Calculated properties

formula & symmetry & case & experiment & functional & remark & result \\
\hline
NiCoSi2 & P4/mmm & - & - & MACE-MPA-0 (machine-learned potential) & - & formation energy from the elements -0.36 eV/atom \\
monoclinic NiP2 & C2/c & - & formation enthalpy -40 kcal/mol (298 K) & PET-OMat-S (machine-learned potential) & - & formation energy from the elements -0.36 eV/atom \\
LiAuSb & P4/nmm & -2% equibiaxial strain in (100) & - & MACE-MPA-0 (machine-learned potential) & - & ΔE vs. the undeformed cell 4.049 meV atom⁻¹; average of the two in-plane principal stresses (tension taken as positive) -1.465 GPa \\
ordered Hg0.5Zn0.5Se & P3m1 & - & - & DFT-PBEsol & - & density ρ 6.881 g/cm³; nearest-neighbor distance averaged over all atoms 2.503 Å; lattice parameter a 4.145 Å; length of lattice vector c 6.876 Å; mean Se-site bond distance (CN = 4) 2.556 Å \\
AgAu2 & Cmcm & +1% biaxial strain in the (001) plane, other dimensions held & - & DFT-PBE & - & density of states within about 0.2 eV of the Fermi energy 0.293 states/eV per atom; average of the two in-plane principal stresses (tension taken as positive) 2.401 GPa \\
ScSbSe2Te & R3m & - & - & DFT (LDA) & - & C33 63.46 GPa; C44 28.71 GPa \\
Ti3C2Ge & P63/mmc & -1.5% biaxial strain in the (0001) plane & unstrained Ti3C2Ge (P63/mmc): highest zone-centre phonon 664 cm⁻¹ (highest Raman-active mode, A1g, Raman spectroscopy) & DFT-PBEsol & without LO-TO splitting & highest Γ-point phonon frequency 695 cm⁻¹ \\
WVS3Se & P3m1 & - & - & PBE+D3(BJ) & - & magnetization M 0.13 μB/atom \\
ZrSn2S6 & C2/m & - & - & rev-vdW-DF2 & - & mean atomic volume 23.0 Å^3/atom \\
Ni5CuAl6 & Cmmm & - & - & DFT-PBEsol & - & computed bandgap energy 0.00 eV \\
TaTiCrC & P-3m1 & - & - & PET-OMat-S (machine-learned potential) & - & formation energy from the elements -0.20 eV/atom \\
PbVCSn & P3m1 & - & - & DFT (LDA) & - & mean atomic volume 19.8 Å^3/atom \\